With DFT (r2SCAN), we obtain for Mg2Pt5Cu in No. 139 a formation energy of -0.60 eV/atom.